Calculated properties

1. Zr5N6 (P-3m1, No. 164), compare: mixture: RPBE volume V from the Hammer–Hansen–Nørskov functional (RPBE) 12.59 Å^3/atom, formation energy computed using the RPBE functional -1.369 eV per atom
2. MgSb2O6 (P-31m, No. 162): r2SCAN+rVV10 density 5.82 g/cm3, E_coh 4.63 eV per atom [observed: MgSb2O6 (bystromite, P42/mnm): density = 5.7 g/cm³ (natural mineral)]
3. Y5AlSi6O21 (P1, No. 1): PBE0 net magnetization 0.00 Bohr magnetons per atom
4. ordered Ti3In0.5Ga0.5 (Pm-3, No. 200): GGA-PBEsol average vacancy-set energy 2.19 eV
5. Hf17Ge18 (P21, No. 4): GGA-PBEsol B0 131 GPa
6. In2SiO5 (C2/c, No. 15): HSE06 theoretical smallest valence-to-conduction band separation at the same k-point 3.55 eV, theoretical band gap including spin-orbit coupling 3.52 eV, density 5.62 g/cm3, formation energy with respect to competing phases 16 meV atom⁻¹
7. Ti3Ni12Al (Im-3m): r²SCAN average vacancy-set energy 1.96 eV
8. MgZn2Be2Te5 (P-4m2, No. 115), H interstitial (H_i): r2SCAN, against HSE06's band edges donor ionization energy 1.78 eV, defect acceptor level above the valence band edge 0.67 eV, distance of the deepest charge transition level from the closer band edge 0.67 eV, formation energy of H_i⁺ at the VBM relative to H2 gas 1.44 eV
9. Mg3In3Bi (Cmmm, No. 65): r2SCAN+rVV10 density 6.07 g/cm3, formation energy with respect to competing phases 67 meV atom⁻¹, E_coh 2.39 eV per atom, Fermi-level density of states 0.37 per eV per atom
10. SrCa(O2)2 (R-3): r²SCAN net magnetization 0.00 Bohr magnetons per atom
11. double perovskite La2MgGeO6: r²SCAN theoretical energy gap 4.89 eV
12. Cu3VO4 (I-42m, No. 121): PBE0 enthalpy of formation -1.29 eV per atom
13. Na3Mg2NbO6 (C2/m, No. 12): r²SCAN net magnetization 0.00 Bohr magnetons per atom
14. Sc3HfN4 (Pm-3m): r²SCAN net magnetization 0.00 Bohr magnetons per atom
15. BaLa9As8SeS (R3m, No. 160): r2SCAN+rVV10 net magnetization 0.00 Bohr magnetons per atom
16. TaS2Br2 (C2/m, No. 12): r2SCAN+rVV10 B0 28 GPa
17. Li2Si2O5 (Pbcm, No. 57): r²SCAN B0 75 GPa
18. CaSi7N10 (Pc, No. 7): r²SCAN theoretical smallest valence-to-conduction band separation at the same k-point 4.42 eV
19. La8Ac3Cr4ThN20 (P4, No. 75): r²SCAN atomic volume 15.0 Å^3/atom
20. GaNb4Se8 (R3m, No. 160): r²SCAN (remark: the magnetic order is undecided) maximum local moment m_max 0.38 Bohr magnetons, magnetization 0.04 T, lowest energy among non-FM spin configurations, referenced to FM 2 meV per magnetic atom
21. Ti3Te2S4 (P-3m1, No. 164), (0001) surface: r2SCAN+rVV10 γ_surf 0.18 J/m^2
22. NiSn2 (Fm-3m, No. 225), (111) surface, slab: large: RPBE adsorption energy of atomic hydrogen at the GGA-RPBE level 0.16 eV, RPBE-calculated adsorption energy E_ads for CO -0.61 eV, RPBE adsorption energy difference ΔE_H − ΔE_CO 0.77 eV
23. KAg2SbO4 (P4122, No. 91): r²SCAN enthalpy of formation -1.13 eV per atom
24. Sc2TiN3 (P-3m1): r²SCAN theoretical energy gap 0.00 eV